[DFT (r2SCAN)] Ba4CaO5 (I4/m): ΔH_f = -2.84 eV atom⁻¹
[DFT-LDA] Ga5N4P (R3m) (remark: doubtful: it includes the strain energy of another functional's geometry): ΔH_f = -0.67 eV atom⁻¹